Sb in place of Si at the interface of C54-TiSi2(311) on Si(111), 1.3×10¹⁴ per cm² by HSE06 (remark: an idealized interface; the same calculation in r2SCAN failed its lab check) → shift of the electron barrier (doped less clean) -0.14 eV
I41/amd CaCrO4(110) on P-3m1 La2O3(0001) by r2SCAN+rVV10 → work of separation 0.58 J/m², shortest distance across 2.22 Å, interface dipole 0.64 eV
trigonal La$_{2}$O$_{3}$(0001) on top of SiC$_{2}$N$_{4}$(100) by r2SCAN+rVV10 → shortest distance across 1.61 Å, interface dipole -1.84 eV
film of Cu(111) on YF$_{3}$(111) (β-YF3 type) by r2SCAN+rVV10 (remark: this method failed a lab check: a work of adhesion's change between two substrates) → work of separation 0.54 J/m², work of adhesion (at most twice the metal's surface energy) 0.54 J/m², contact angle 135 degrees
film of Ni(111) on LaInO$_{3}$(001) (orthorhombic perovskite type) by r2SCAN+rVV10 → spacing 1.63 Å
WN(10$\bar{1}$0)/MoO$_{3}$(100) stack by r2SCAN+rVV10 with HSE06 band edges (remark: this method failed a lab check: a barrier's change between two metals on one substrate) → electron barrier 0.29 eV, hole barrier 2.91 eV
NbPt$_{2}$ on top of InGaAs$_{2}$(110) by r2SCAN → interface energy 0.96 J/m²
Y$_{4}$C$_{5}$(010)/V$_{2}$O$_{5}$(001) stack by r2SCAN+rVV10 with HSE06 band edges (remark: this method failed a lab check: a barrier's change between two metals on one substrate) → electron barrier 0.27 eV, hole barrier 2.56 eV